Calculated properties

According to PBE0-D3(BJ)/SMD//B3LYP-D4, hydrolytic cleavage of the silicon–oxygen bond of the SiO₂ model compound Si(OSiH₃)₂(OH)-OSiH₃ facilitated by aqueous H₂SO₄ (associative reaction path, 1 M etchant as a preformed complex, 3 added explicit waters) (remark: this method missed its lab check) has a free energy of activation ΔG_act (25 °C, max. rise from reactants or any prior minimum) of 77.6 kJ/mol and a decadic logarithm of the Eyring–Polanyi rate per bond in s⁻¹ at 25 °C with the pre-formed etchant complex at 1 mol dm⁻³ of -0.8. According to r²SCAN+rVV10, tetragonal (P42/nmc) ZrO2 with Ti on 12.5% of the cation sites (stress-free, one quasi-random Zr28Ti4O64 cell) (remark: this method missed its lab check) has a ΔE vs. Pca2_1 of 7.0 meV per formula unit.